Crystal; Case; Theory; Remark; Result
thermal atomic layer deposition of RuAl from sequential pulses of RuCl4 and AlH3(N(CH3)3) on the Al-terminated RuAl(100) surface; doses: 10 Pa for 2 s then 100 Pa for 10 s, with 5 s purges; a mean-field microkinetic model on optB88-vdW//rev-vdW-DF2 (worse than guessing on published processes); "this model missed its lab check; growth from the precursor alone may be false; some by-products' volatility is assumed; no growth of RuAl; that may be false, as this functional puts deposition too far uphill"; "net areal density of Al atoms added per cycle at 100 °C 0.00 atoms/nm²; net areal density of Ru atoms added per cycle at 100 °C 0.00 atoms/nm²"
thermal ALD of NiAl on Al/Ni-terminated NiAl(110) from Ni(CO)4, then Al(CH3)3; doses: 10 Pa for 2 s then 100 Pa for 10 s, with 5 s purges; a mean-field microkinetic model on rev-vdW-DF2 (worse than guessing on published processes); "this model missed its lab check; growth from the precursor alone may be false; the model has no sink for the precursor's carbon, so any that stays limits growth; saturation is unsure, as dense layers rebuild the surface; no growth of NiAl, with solid C favoured; that may be false, as this functional puts deposition too far uphill; the precursor alone deposits more if its residues can form a compound; not yet steady"; "net areal density of Al atoms added per cycle at 300 °C 0.00 atoms/nm²; net areal density of Ni atoms added per cycle at 300 °C 0.00 atoms/nm²; net areal density of Al atoms added per cycle at 400 °C 0.11 atoms/nm²; net areal density of Ni atoms added per cycle at 400 °C 0.00 atoms/nm²"
thermal ALD growth of Al3Sc (ScBr3 → Al(N(CH3)2)3 → H2) on Al3Sc(111) with mixed Al/Sc termination; doses: 10 Pa for 2 s then 100 Pa for 10 s then 100 Pa for 10 s, with 5 s purges; a mean-field microkinetic model on r2SCAN+rVV10//rev-vdW-DF2 (worse than guessing on published processes); "this model missed its lab check; saturation is unsure, as dense layers rebuild the surface; no growth of Al3Sc, with solid ScN favoured; that may be false, as this functional puts deposition too far uphill"; "net areal density of Al atoms added per cycle at 100 °C 0.00 atoms/nm²; net areal density of Sc atoms added per cycle at 100 °C 0.00 atoms/nm²"
thermal ALD of CoAl on Al/Co-terminated CoAl(110) from Co(iPr-amd)2, then Al(CH3)3; doses: 10 Pa for 2 s then 100 Pa for 10 s, with 5 s purges, iPr-amd: N,N'-diisopropylacetamidinate; a mean-field microkinetic model on rev-vdW-DF2 (worse than guessing on published processes); "this model missed its lab check; the precursor already loosens a ligand as it lands; the model has no sink for the precursor's carbon, so any that stays limits growth; no growth of CoAl, with solid C favoured; that may be false, as this functional puts deposition too far uphill"; "net areal density of Al atoms added per cycle at 100 °C 0.00 atoms/nm²; net areal density of Co atoms added per cycle at 100 °C 0.00 atoms/nm²; net areal density of Al atoms added per cycle at 200 °C 0.00 atoms/nm²; net areal density of Co atoms added per cycle at 200 °C 0.00 atoms/nm²; net areal density of Al atoms added per cycle at 300 °C 0.00 atoms/nm²; net areal density of Co atoms added per cycle at 300 °C 0.00 atoms/nm²"
thermal ALD of Al3Ti on Al-terminated Al3Ti(110) from Ti(CH3CH(CH3)O)4, then Al(CH3CH(CH2)CH3)3; doses: 10 Pa for 2 s then 100 Pa for 10 s, with 5 s purges; a mean-field microkinetic model on rev-vdW-DF2 (worse than guessing on published processes); "this model missed its lab check; the model has no sink for the precursor's carbon, so any that stays limits growth; saturation is unsure, as dense layers rebuild the surface; the cycles deposit an excess of the co-reactant's metal, with solid Al2O3 favoured; the co-reactant alone keeps depositing its own metal"; "net areal density of Al atoms added per cycle at 400 °C 1400 atoms/nm²; net areal density of Ti atoms added per cycle at 400 °C 0.00 atoms/nm²"
thermal ALD of Al3Ta on Al-terminated Al3Ta(110) from TaCp(CO)4, then AlCl3, then H2; doses: 10 Pa for 2 s then 100 Pa for 10 s then 100 Pa for 10 s, with 5 s purges; a mean-field microkinetic model on rev-vdW-DF2 (worse than guessing on published processes); "this model missed its lab check; the model has no sink for the precursor's carbon, so any that stays limits growth; saturation is unsure, as dense layers rebuild the surface; no growth of Al3Ta, with solid TaC favoured; that may be false, as this functional puts deposition too far uphill"; "net areal density of Al atoms added per cycle at 100 °C 0.00 atoms/nm²; net areal density of Ta atoms added per cycle at 100 °C 0.00 atoms/nm²; net areal density of Al atoms added per cycle at 200 °C 0.00 atoms/nm²; net areal density of Ta atoms added per cycle at 200 °C 0.00 atoms/nm²; net areal density of Al atoms added per cycle at 400 °C -0.0080 atoms/nm²; net areal density of Ta atoms added per cycle at 400 °C 0.00 atoms/nm²"
thermal ALD of CuAl2 on Al-terminated θ-CuAl2(001) from Cu(hfac)(vtms), then AlCl3, then H2; doses: 10 Pa for 2 s then 100 Pa for 10 s then 100 Pa for 10 s, with 5 s purges, hfac: hexafluoroacetylacetonate, vtms: vinyltrimethylsilane, SiC5H12; a mean-field microkinetic model on RPBE//rev-vdW-DF2 (worse than guessing on published processes); "this model missed its lab check; the model has no sink for the precursor's carbon, so any that stays limits growth; saturation is unsure, as dense layers rebuild the surface; no growth of CuAl2; that may be false, as this functional puts deposition too far uphill; not yet steady"; "net areal density of Al atoms added per cycle at 400 °C -0.041 atoms/nm²; net areal density of Cu atoms added per cycle at 400 °C -0.021 atoms/nm²"
three-pulse thermal ALD process for RhAl with Rh(CH2CHCH2)3 first, Al(CH3)3 second and H2 third on Al- and Rh-co-terminated RhAl(110); doses: 10 Pa for 2 s then 100 Pa for 10 s then 100 Pa for 10 s, with 5 s purges; a mean-field microkinetic model on rev-vdW-DF2 (worse than guessing on published processes); "this model missed its lab check; the model has no sink for the precursor's carbon, so any that stays limits growth; no growth of RhAl, with solid C favoured; that may be false, as this functional puts deposition too far uphill; not yet steady"; "net areal density of Al atoms added per cycle at 100 °C 0.00 atoms/nm²; net areal density of Rh atoms added per cycle at 100 °C 0.066 atoms/nm²"
thermal ALD of IrAl on Al/Ir-terminated IrAl(110) from Ir(Me-amd)(CO)2, then AlH3(N(CH3)3); doses: 10 Pa for 2 s then 100 Pa for 10 s, with 5 s purges, Me-amd: N,N'-dimethylacetamidinate; a mean-field microkinetic model on RPBE//rev-vdW-DF2 (worse than guessing on published processes); "this model missed its lab check; growth from the precursor alone may be false; the precursor already loosens a ligand as it lands; the model has no sink for the precursor's carbon, so any that stays limits growth; unlimited, CVD-like growth from an endless supply of gas, off the film's composition, with solid C favoured; the co-reactant alone keeps depositing its own metal"; "net areal density of Al atoms added per cycle at 200 °C 2400 atoms/nm²; net areal density of Ir atoms added per cycle at 200 °C 3.0 atoms/nm²; net areal density of Al atoms added per cycle at 300 °C 250000 atoms/nm²; net areal density of Ir atoms added per cycle at 300 °C 3.2 atoms/nm²; net areal density of Al atoms added per cycle at 400 °C 6.4e+06 atoms/nm²; net areal density of Ir atoms added per cycle at 400 °C 210 atoms/nm²"
Al-terminated TiAl(110) surface (γ phase) exposed in turn to Ti(CH3)Cl3, AlI3 and H2 during thermal ALD of TiAl; doses: 10 Pa for 2 s then 100 Pa for 10 s then 100 Pa for 10 s, with 5 s purges; a mean-field microkinetic model on optB88-vdW//rev-vdW-DF2 (worse than guessing on published processes); "this model missed its lab check; growth from the precursor alone may be false; the model has no sink for the precursor's carbon, so any that stays limits growth; saturation is unsure, as dense layers rebuild the surface; etching, with solid C favoured; that may be false, as this functional puts deposition too far uphill; the amount may depend on the film's assumed reach; the precursor alone deposits more if its residues can form a compound"; "net areal density of Al atoms added per cycle at 400 °C -7.5 atoms/nm²; net areal density of Ti atoms added per cycle at 400 °C -7.5 atoms/nm²"